RPBE on rescaled r2SCAN geometries gives (0001) cleavage with Ga replacing Ru atoms at the fracture plane in hexagonal Ru [P6_3/mmc, #194] (3.95 Ga per nm² or 1 per 4 primitive cells of the plane, neutral cell, cut between atomic planes 2.13 Å apart) (remark: not checked against measurements; may be of another magnetic state) a relaxed W_sep (total for the two surfaces) of 4.07 J/m2.